Crystal	Symmetry	Theory	Result
cobalt chromium nitride (CoCrN2)	I-42d	r²SCAN	mean Bader charge (Co) 1.09 e; mean Bader charge (Cr) 1.64 e; mean Bader charge (N) -1.36 e
Sr3Au8Bi	R3m	r²SCAN	mean interband ε2 from 800 to 2500 nm 54
NbAl intermetallic	Cmmm	r²SCAN	interband ε2 (3 eV) 17; interband ε2 (5 eV) 8.1
FeRu3Al4 intermetallic	I4/mmm	r²SCAN	nearest neighbours (Ru–Al) 2.52 Å; nearest neighbours (Fe–Al) 2.59 Å
calcium vanadium nitride (Ca7VN6)	Pbcn	r²SCAN	electron mass (along a) 4.3 m_e; electron mass (along b) 4.6 m_e; electron mass (along c) 9.4 m_e
NaGaP2Se6	P-31c	r²SCAN+rVV10	calculated band gap 1.46 eV
thallium calcium cobalt bromide (TlCaCo2Br8)	P-1	r²SCAN+U+rVV10	electron density of states mass 3.1 m_e; effective density of conduction states at 300 K 1.4e+20 per cm³; distance to the next conduction band of its spin 2.50 eV; hole mass 5.9 m_e; hole density of states mass 7.1 m_e; effective density of valence states at 300 K 4.7e+20 per cm³
La6Ge2Bi3Te	C2/m	r²SCAN+rVV10	band centre from the Fermi level (filled shells, Ge 4p) -0.73 eV; electrons per atom (filled shells, Bi 6s) 1.6; band centre from the Fermi level (filled shells, Bi 6s) -9.96 eV; electrons per atom (filled shells, Bi 6p) 3.7; band centre from the Fermi level (filled shells, Bi 6p) -1.43 eV; electrons per atom (filled shells, Te 5s) 1.6
TiTa14W intermetallic	Cmmm	r²SCAN	states at the Fermi level 1.21 per eV per atom
thorium triselenide	P2_1/m	r²SCAN+rVV10	mean Bader charge (Th) 2.21 e; mean Bader charge (Se) -0.74 e
Zr6CrBi2 intermetallic	P-62m	r²SCAN	plasma frequency 2.44 eV; rms Fermi velocity 2.74 ×10⁵ m/s; resistivity times mean free path 24.4 ×10⁻¹⁶ Ω m²; lowest plasma frequency 1.70 eV; highest plasma frequency 3.47 eV; resistivity times mean free path along best axis 12.4 ×10⁻¹⁶ Ω m²
NaScGe2O6	C2/c	r²SCAN	energy above hull 0.0 meV/atom; cohesive energy 5.42 eV/atom; density 4.13 g/cm³